formula  case  method  remark  result
aqueous reaction between the HF$_2$⁻ anion and SiCl(OH)$_2$-Cl that breaks the Si–Cl bond  with 3 extra explicit water molecules and 1 M etchant, via an associative route  ωB97M-V/SMD//B3LYP-D4  this method missed its lab check  maximum Gibbs energy rise from the reactants or any minimum to a later transition state at 25 °C 31.5 kJ/mol; log10 of the per-bond transition state theory rate in s⁻¹ at 25 °C in 1 M etchant 7.3; log_10 of the second-order transition-state theory rate constant per bond in M⁻¹ s⁻¹ (25 °C, dilute limit) 7.3
Ge-Ge scission by H2O(l) (Ge model cluster: Ge(GeH$_3$)(OH)$_2$-GeH$_3$)  in neat water with 3 additional explicit waters, associative route  r²SCAN-D4/SMD//B3LYP-D4  this method missed its lab check; ωB97M-V's barriers for Ge and SiGe are far above those from measured etch rates  maximum Gibbs energy rise from the reactants or any minimum to a later transition state at 25 °C 122.1 kJ/mol; per-bond log10 TST rate (rate in s⁻¹) in water alone at T = 25 °C -8.6
wet-etch step in which aqueous HF$_2$⁻ breaks the SiF-Si dimer backbond of the H-capped Si9 cage cut from Si(100)  explicit solvation by 3 further H2O, 1 mol dm⁻³ etchant, associative mechanism as an alternative to the lowest route found  LC-ωPBE-D3(BJ)/SMD//B3LYP-D4  this method missed its lab check; rough, as a constrained structure stands in for a saddle  maximum Gibbs energy rise from the reactants or any minimum to a later transition state at 25 °C 92.8 kJ/mol
SiF$_3$–CH$_3$ + HF (aqueous Si–C cleavage, low-k organosilicate cluster model)  with 3 extra explicit water molecules and 1 M etchant, via an associative route  r²SCAN-D4/SMD//B3LYP-D4  this method missed its lab check  maximum Gibbs energy rise from the reactants or any minimum to a later transition state at 25 °C 124.7 kJ/mol; log10 of the per-bond transition state theory rate in s⁻¹ at 25 °C in 1 M etchant -9.0
aqueous cleavage of the Si-N bond of SiF3-NHSiH3 (a cluster model of silicon nitride) by water (helped by acetic acid)  with 3 extra explicit water molecules and 1 M etchant, via an associative route  r²SCAN-D4/SMD//B3LYP-D4  this method missed its lab check; ωB97M-V's Si-N barriers are far below those from measured etch rates  maximum Gibbs energy rise from the reactants or any minimum to a later transition state at 25 °C 25.3 kJ/mol; log10 of the per-bond transition state theory rate in s⁻¹ at 25 °C in 1 M etchant 8.4
breaking of the silicon-silicon bond in SiF$_3$-SiH$_3$ (a molecular model of silicon) by HF under aqueous conditions  explicit solvation by 3 further H2O, 1 mol dm⁻³ etchant, associative mechanism as an alternative to the lowest route found  ωB97M-V/C-PCM//B3LYP-D4  this method missed its lab check  maximum Gibbs energy rise from the reactants or any minimum to a later transition state at 25 °C 125.9 kJ/mol
HF$_2$⁻-mediated Ge–Si bond scission in the SiGe model cluster GeH$_2$(SiH$_3$)-SiH$_3$ in water  adduct-free direct pathway, 1 M etchant, 3 added explicit waters  r²SCAN-D4/SMD//B3LYP-D4  this method missed its lab check; ωB97M-V's barriers for Ge and SiGe are far above those from measured etch rates  maximum Gibbs energy rise from the reactants or any minimum to a later transition state at 25 °C 157.7 kJ/mol; log10 of the per-bond transition state theory rate in s⁻¹ at 25 °C in 1 M etchant -14.8
aqueous cleavage of the Si-O bond of Si(OH)3-OH by HF with H3PO4  3 additional explicit water molecules, 1 M preassociated etchant, associative pathway  r²SCAN-D4/SMD//B3LYP-D4  this method missed its lab check  maximum Gibbs energy rise from the reactants or any minimum to a later transition state at 25 °C 48.5 kJ/mol; log10(k$_{Eyring}$/s⁻¹) per bond at 25 °C with 1 mol/L pre-associated etchant 4.3